DFT results

An O atom (bonded to 3 Ga; 2.82 Å from the defect) at an O vacancy holding one H (charge +1; as H on metal; the missing O was bonded to 3 Ga; nearest metals Ga at 1.8 Å, Ga at 2.1 Å, Ga at 2.4 Å, Ga at 3.2 Å and Ga at 3.5 Å) in am-Ga$_2$O$_3$ was studied in HSE06 on r2SCAN geometries (remark: such values missed their lab check; a learned potential made the glass), where its quadrupole coupling C_Q of ¹⁷O equals 6.76 MHz.

The band of the antisymmetric stretch of H bonded to two B (the lower in wavenumber of 2 such; one mode per cell) at the reacting site after the step Si-H* + B2H6 → Si-B2H5* + H2 on Si(100)-(2×1), with one H on each dimer atom (1.2 nm² cell) was studied in PBEsol (remark: the product may have lower forms), where its harmonic wavenumber equals 1614 cm-1.

Within RPBE on r2SCAN+rVV10 geometries, a polar Pca2_1 ZrO$_2$(001) slab between the Ti faces of two TiN(111) electrodes shorted together (8 cation planes thick, rock-salt TiN strained to fit the film, abrupt single-domain model, polarization counted from cubic fluorite, with 1/2 F added for each outermost cation at its top interface, polarized away from the top interface) (remark: not checked against measurements; a band edge is near the Fermi level in r2SCAN+rVV10, so carriers may spill into the film; electrons in the film probably pin an interface's barrier; a band edge is near the Fermi level in r2SCAN+rVV10, so carriers may spill into the film in the reference capacitor; electrons in the film probably pin an interface's barrier in the reference capacitor) is found to have a shift of the top interface's electron barrier from the stoichiometric interface's of -0.07 eV.

The band of the bend of CH bonded to two C and O (mixed with the umbrella of CH3 bonded to C; 2 modes per cell) at the reacting site after the step O-SiMe3* + AlMe2(OiPr) → O-AlMe(OiPr)* + SiMe4 (earlier: SiMe3(NMe2) binds at O-H and loses NMe2 as HNMe2) on α-cristobalite SiO2(101) with 4.9 single silanols per nm² (1.6 nm² cell) was studied in r2SCAN+rVV10 (remark: such values missed their lab check in r2SCAN+rVV10; the product may have lower forms), where its harmonic wavenumber (intensity-weighted mean) equals 1372 cm-1.

Within RPBE ΔSCF on r2SCAN+rVV10 geometries, an F atom (bonded to S; F-S 1.69 Å; one of 2 alike) of intact adsorbed SF4 on bare Cu(111) (coverage 1.14 per nm²) (remark: not checked against measurements) is found to have a core-level F 1s binding-energy shift (relative to F bonded to S in gaseous SF4, F-S 1.66 Å, after adding the adsorbate-free surface's work function) of -3.11 eV.

Within r2SCAN ΔSCF on r2SCAN+rVV10 geometries, an O atom (bonded to H and C, and to Hf of the surface; accepting an H bond from N, donating an H bond to O) of intact adsorbed MeOH on aminated (001) surface of monoclinic HfO$_2$ with 3.8 bridging NH$_2$ and 3.8 bridging OH groups per nm² (at a coverage of 0.95/nm²) (remark: its lab check passed, but had no case like this; the surface is metastable, as it has a lower form) is found to have a core-level O 1s binding energy (from the vacuum level of the adsorbate-free surface, calibrated to one measured line) of 538.15 eV, a core-level O 1s binding-energy shift (relative to the substrate's own line) of 3.44 eV, an initial-state part of the O 1s shift (relative to the substrate's own line) of 1.93 eV and a final-state (screening) part of the O 1s shift (relative to the substrate's own line) of 1.51 eV.

Al(CH$_3$)$_2$ClF on Al/Ru-terminated RuAl(110) was studied in rev-vdW-DF2 (remark: an adsorbate has partly split), where its net Bader charge on the adsorbate equals -0.61 e, its work function change on adsorption (one adsorbate per 1.01 nm²) equals -0.21 eV and its highest harmonic wavenumber of the adsorbate equals 3015 cm-1.

Within DD-PBE0 on HSE06 geometries, the $\mathrm{Y_{Al}}$–$\mathrm{C_{Al}}$ pair in α-aluminium oxide (No. 167) (charge 0, spin 1/2, about C1 symmetry, nucleus: O with 1 C at 1.39 Å and 3 Al at 1.99 to 2.20 Å, 1.39 Å from the atom with the most spin) is found to have an isotropic ¹⁷O hyperfine coupling a of -16.8 MHz, an axial ¹⁷O hyperfine coupling b (A∥ = a + 2b) of -13.9 MHz, a quadrupole coupling eQVzz/h of ¹⁷O of -9.16 MHz and a net spin on the atom (in its Voronoi cell) of 0.067 electrons.

An O atom (bonded to 1 In and 2 Ga; 3.57 Å from the defect) at interstitial H (charge +1; as a hydroxyl; nearest metals Ga at 2.3 Å, Ga at 2.4 Å, In at 2.5 Å, Ga at 3.0 Å and In at 3.0 Å) in amorphous indium-gallium oxide (1:2 In:Ga) was studied in LAK on r2SCAN geometries (remark: such values missed their lab check; a learned potential made the glass), where its quadrupole coupling C_Q of ¹⁷O equals 5.48 MHz.

Within rev-vdW-DF2, the reaction SiFI* → SiI* + F* on Mo/Si-terminated tetragonal MoSi2(110) (remark: this method missed its lab check; only an estimate, as no saddle converged) is found to have an activation barrier from the adsorbed reactant of 1.01 eV.

the gas-phase ligand exchange ReF6 + Zn(C2H5)2 → Re(C2H5)F5 + Zn(C2H5)F was studied in transition-state theory with Eckart tunneling on ωB97M-V//ωB97X-D3(BJ) (remark: not checked against measurements; strong spin-orbit coupling is left out), where its log10 of the rate constant in cm³ molecule⁻¹ s⁻¹ (100 °C, high-pressure limit) equals -21.5, its log10 of the rate constant in cm³ molecule⁻¹ s⁻¹ (200 °C, high-pressure limit) equals -20.3, its log10 of the rate constant in cm³ molecule⁻¹ s⁻¹ (300 °C, high-pressure limit) equals -19.4 and its log10 of the rate constant in cm³ molecule⁻¹ s⁻¹ (400 °C, high-pressure limit) equals -18.8.

the gas-phase reaction ScCl$_3$ + CH$_3$CH$_2$OH → Sc(CH$_3$CH$_2$O)Cl$_2$ + HCl was studied in PBE0-D3(BJ)//ωB97X-D3(BJ) (remark: the same calculation in ωB97M-V missed its lab check on transition metals' reaction enthalpies), where its reaction enthalpy at 298 K equals 11.7 kJ/mol.

Within HISS, interstitial H near the interface of HfO$_2$/SiO$_2$ on Si(001) (2.8 Å into the amorphous SiO2 from interface 3, the second interface of SiO2 with HfO2, bonded to 1 O at charge +1, bonded to 1 Si at charge -1, Fermi level at the VBM of Si, against H2 molecules) (remark: one site in one model; not checked against measurements) is found to have a formation energy (charge +1) of -0.28 eV.

SiHCl2 adsorbed on Co/Si-terminated CoSi(100) precovered with 2.6 acac per nm² (1.56 nm² cell, acac: acetylacetonate) was studied in optB88-vdW//rev-vdW-DF2 (remark: the same calculation in rev-vdW-DF2 missed its lab check on clean surfaces), where its formation energy (against HCl(g), SiH4(g) and H2(g)) equals -2.91 eV.

The etch step *Ru + *I → RuI(g) (the Ru is an adatom, and takes I from the terrace) on Ru(0001) with 1.0 I per nm² on its terrace (1.01 nm² cell) was studied in rev-vdW-DF2//r2SCAN+rVV10 (remark: not checked against measurements; its electronic state is in doubt; the open-shell product is less sure; the products lie above the transition state; the saddle covers only part of the step), where its overall barrier (largest rise from any state to a later one, desorption included) equals 6.28 eV.

Within r2SCAN on HSE06 geometries, a $\mathrm{Co_{Ga}}$ center in wurtzite gallium(III) nitride (No. 186) (charge +1, spin 5/2, about C3v symmetry, nucleus: Ga with 4 N at 1.94 to 1.99 Å, 3.2 Å from the atom with the most spin, mean of 3 alike) (remark: the isotropic part lacks core polarization; in a test radical the isotropic part was over 25% off the all-electron value) is found to have an isotropic ⁶⁹Ga hyperfine coupling a of -1.57 MHz and an axial ⁶⁹Ga hyperfine coupling b (A∥ = a + 2b) of 1.60 MHz.

the reaction CHCHCH* → CHCHC* + H* on Si-terminated Mo5Si3(110) was studied in harmonic transition-state theory on rev-vdW-DF2 (remark: this method missed its lab check on barriers; the barrier may be too low, as DFT didn't follow the whole path; the barrier may be far too high, as the path may not begin at the reactant's lowest pose), where its log10 of the forward rate constant in s⁻¹ (200 °C) equals 3.4, its log10 of the forward rate constant in s⁻¹ (300 °C) equals 5.1, its log10 of the forward rate constant in s⁻¹ (400 °C) equals 6.3 and its log10 of the backward rate constant in s⁻¹ (300 °C, per site at unit coverages) equals 5.5.

Within r²SCAN, the $\mathrm{N_{B}}$–$\mathrm{B_{N}}$ pair in hexagonal boron nitride (lattice fixed at experiment, defect charge 0, C1 symmetry slightly distorted from Cs) is found to have a bond length B-N (the shortest at the defect, 96-site cell, one k-point) of 1.336 Å and a net spin moment of 0 μB.

Within r2SCAN-D4/SMD//B3LYP-D4, hydrolytic cleavage of the silicon–nitrogen bond of the SiBN model compound SiF$_3$-NHBH$_2$ by H2O in an aqueous medium (associative reaction in pure water with 3 more waters included explicitly) (remark: this method missed its lab check) is found to have a Gibbs energy of the reactant complex relative to the separated reactants (25 °C) of 20.0 kJ/mol, a Gibbs energy of the first intermediate relative to the separated reactants (adduct, 25 °C) of -2.3 kJ/mol, a Gibbs energy of the second transition state relative to the separated reactants (3 H transfers, 25 °C) of 38.9 kJ/mol, a Gibbs energy of the second intermediate relative to the separated reactants (adduct, 25 °C) of 11.7 kJ/mol and a Gibbs energy of the product complex relative to the separated reactants (25 °C) of -37.1 kJ/mol.

Within r²SCAN, defect complex of an oxygen vacancy and an added nitrogen atom near the a-Al$_2$O$_3$/a-InGa$_3$Zn$_2$O$_8$ heterointerface (0.8 Å into the a-InGa$_3$Zn$_2$O$_8$ from interface 2) (remark: one site in one model; one charge is only metastable; the glass itself may hold the carrier; the passivant doesn't stay bonded at the defect; includes a wider rearrangement of the stack; an unsure charge correction; the same calculation in HSE06 missed its lab check) is found to have a transition level above valence band of amorphous InGa3Zn2O8 (+4/+3) of 1.99 eV.

Within r2SCAN+rVV10 + harmonic transition-state theory on rescaled r2SCAN geometries and vibrations, diffusion of interstitial sulfur in zirconium disilicide (No. 63) (parallel to [100], the direction of highest diffusivity, in S$_2$ gas at 1 bar, treated as a dilute solid solution with no compound phases, at equilibrium S replaces one Si and pushes it off its site) (remark: not checked against measurements; one saddle of the network is mostly a move of host atoms, with an assumed prefactor) is found to have a log10 of the permeability in atoms/(m s) (100 °C) of -30.6, a log10 of the permeability in atoms/(m s) (400 °C) of -9.2 and a log10 of the permeability in atoms/(m s) (800 °C) of 0.7.

gas-phase ligand exchange between WOF$_4$ and Ga(CH$_3$)$_3$ to form WO(CH$_3$)F$_3$ and Ga(CH$_3$)$_2$F was studied in transition-state theory with Eckart tunneling on PBE0-D3(BJ)//ωB97X-D3(BJ) (remark: not checked against measurements; a lower saddle may exist), where its log10 of the rate constant in cm³ molecule⁻¹ s⁻¹ (100 °C, high-pressure limit) equals -17.7, its log10 of the rate constant in cm³ molecule⁻¹ s⁻¹ (200 °C, high-pressure limit) equals -17.1, its log10 of the rate constant in cm³ molecule⁻¹ s⁻¹ (300 °C, high-pressure limit) equals -16.7 and its log10 of the rate constant in cm³ molecule⁻¹ s⁻¹ (400 °C, high-pressure limit) equals -16.4.

Within optB88-vdW//rev-vdW-DF2, the surface reaction SiCl$_2$CH$_3$_ads → CH$_3$_ads + SiCl$_2$_ads at the Si/Ti-terminated (0001) surface of Ti$_5$Si$_3$ (remark: the same calculation in rev-vdW-DF2 missed its lab check; the program warned about an electronic state) is found to have an activation barrier from the adsorbed reactant of 1.68 eV.

Within r2SCAN ΔSCF on r2SCAN+rVV10 geometries, a C atom (in C4H10Al; bonded to 3 H and C; C-C 1.55 Å) of reacted AlEt3 (split into C4H10Al (on Al and N) and C2H5 (on Al)) on clean AlN(10$\bar{1}$0) (at a coverage of 1.08/nm²) (remark: not checked against measurements; other products may be lower) is found to have a core-level C 1s binding-energy shift (relative to C bonded to 3 H and C in gaseous AlEt3) of -0.38 eV, an initial-state part of the C 1s shift (relative to C bonded to 3 H and C in gaseous AlEt3) of 0.95 eV and a final-state (screening) part of the C 1s shift (relative to C bonded to 3 H and C in gaseous AlEt3) of -1.33 eV.

A $\mathrm{Ga_{Zr}}$ center in monoclinic zirconium oxide was studied in HSE06 (remark: a charge may not be stable; not checked against measurements), where its lowest stable charge equals -3 e.

An O atom (neighbours Ga at 1.81 Å (which has 5 O), Ga at 1.84 Å (4 O), Zn at 2.06 Å (4 O)) in amorphous gallium-zinc oxide (1:1 Ga:Zn) (non-defective cell, melt-quench realization 3, spectrum broadened by 1 eV, photon energies calibrated using the experimental ZnO peak) was studied in r2SCAN with half a core hole (remark: not checked against measurements; a learned potential made the glass), where its peak cross-section of the O K-edge absorption (1st of 2 peaks) equals 1.40 Mb and its peak cross-section of the O K-edge absorption (2nd of 2 peaks) equals 0.50 Mb.

Within rev-vdW-DF2, single F atom on the (110) facet of IrAl terminated by both Al and Ir, precovered with 11.7 F per square nanometre (in-plane cell area 1.02 nm²) (remark: this method missed its lab check on clean surfaces; the surface itself rearranges; the layer rearranges into a lower form than its reference; an adsorbed state may be short-lived; the layer has a lower arrangement that the search missed; may include a further rebuilding of the surface) is found to have an adsorption energy (negative if bound) of -4.49 eV and a change in adsorption energy from the clean surface (positive if weaker) of 0.04 eV.

the reaction Rh(acac)(cod)* → Rh(acac)* + cod* on Rh(211) precovered with 11.2 H per nm² (1.78 nm² cell, acac: acetylacetonate, cod: 1,5-cyclooctadiene) was studied in rev-vdW-DF2 (remark: this method missed its lab check on clean surfaces' barriers; a lower path may have been missed; only an estimate, as no saddle converged), where its activation barrier from the adsorbed reactant equals 0.95 eV and its energy of the transition state relative to the gas-phase reactant equals -1.29 eV.

A $\mathrm{Sn_{Bi}}$ center in paraguanajuatite (bismuth triselenide) (Δμ$_i$ = 0 for all elements, relative to the elemental phases) was studied in rev-vdW-DF2 with HSE06 band edges (remark: not checked against measurements), where its formation energy with Fermi level in mid gap equals 0.23 eV and its most stable charge with Fermi level in mid gap equals 1 e.

the reaction Ta((CH3)3CN)(N(CH3)2)2(NH2)* → Ta((CH3)3CN)(N(CH3)2)2(NH)* + H* on N-terminated ε-TaN(10-11) was studied in RPBE//rev-vdW-DF2, where its activation barrier from the adsorbed reactant equals 1.07 eV.

An O atom (bonded to 1 Ga and 3 Zn; 2.91 Å from the defect) at interstitial H (charge -1; as H on metal; nearest metals Zn at 1.7 Å, Zn at 1.8 Å, Zn at 1.9 Å, Zn at 2.6 Å and Zn at 3.3 Å) in amorphous gallium-zinc oxide (1:2 Ga:Zn) was studied in LAK on r2SCAN geometries (remark: such values missed their lab check; a learned potential made the glass; usually not the lowest form at this charge), where its quadrupole coupling C_Q of ¹⁷O equals -2.60 MHz.

Within RPBE ΔSCF on r2SCAN+rVV10 geometries, a C atom (in C3H10NSi; bonded to 3 H and Si; one of 3 alike) of the adsorbed product of the step SiMe3(NHSiMe3) → SiMe3* + NHSiMe3* on clean TiN(100) (at a coverage of 0.86/nm²) (remark: not checked against measurements; the program warned about the relaxation's electronic state; the product may have lower forms; the hole is probably overscreened in this small cell; a charge-transfer final state, so the main line may lie higher) is found to have a core-level C 1s binding-energy shift (relative to C bonded to 3 H and Si in gaseous SiMe3(NHSiMe3), after adding the adsorbate-free surface's work function) of -1.55 eV.